First-principles data

planar-constrained hexagonal h-AlN with 16.7% of the cations replaced by Mg and 16.7% by Ti, wz (0001) in-plane lattice, ε_∥ = -2%, 1 SQS, Al₃₂Mg₈Ti₈N₄₈ | r2SCAN+rVV10 | effective CN of Al: 3.3 | average first-shell bond length of Al: 1.796 Å | effective CN of Mg: 3.7 | average first-shell bond length of Mg: 1.929 Å | effective CN of Ti: 3.7 | average first-shell bond length of Ti: 1.865 Å